First-principles data

PW91 gives WTa₃C₄ in P2/m, no. 10 a calculated bandgap of 0.00 eV.

DFT (PBE) gives BaSrAs in I4/mmm a D_calc of 4.634 g/cm3, a ⟨dNN⟩ of 3.224 Å, an a-axis length of 4.956 Å, a unit-cell parameter c of 17.50 Å and a mean first-shell distance at the Sr site of 3.107 Å.

DFT (PBEsol) gives ZnMgSe₂ in Cm, no. 8 an effective mass of electrons of 0.14 m_0.

PET-OMat-S (machine-learned potential) predicts that magnesium telluride in F4̄3m, no. 216 has a formation enthalpy of -0.88 eV/atom. In experiments on MgTe (phase not stated), the formation enthalpy is -50 kcal/mol (298 K).

DFT (PBE) gives V₂CN in R3̄m, no. 166 (at the lattice parameters of Ti₂CN) a calculated bandgap of 0.00 eV.

WC gives ε-tantalum mononitride in P6̄2m, no. 189 a density of states within about 0.2 eV of the Fermi energy of 0.093 states/eV per atom.

PET-OMAD-S+D3(BJ) (machine-learned potential) gives InSc₃N₄ in C2/m, no. 12 an atomic volume of 11.2 Å³ per atom.

DFT-LDA predicts that Sn₃Si₅ in C2/c, no. 15 (-1.2% axial strain in the [100] direction) has an atomic volume of 23.9 Å³ per atom.

DFT (PBEsol) predicts that In₂AlSc₃N₆ in P31m, no. 157 has a mh* (harmonic average over directions) of 1.380 m_0.

DFT-LDA predicts that fcc metallic lithium has a C44 of 11.91 GPa and a Hill-averaged Poisson ratio of 0.324. Measurements on Li (bcc, Im-3m) find a Poisson's ratio of 0.36.

DFT-LDA predicts that H₄ScNF₄ in I4/mcm, no. 140 has a calculated smallest direct gap of 5.913 eV.

MACE-MPA-0 (machine-learned potential) gives CrFePt3Ni3 in P-4m2 a formation enthalpy of -0.18 eV/atom.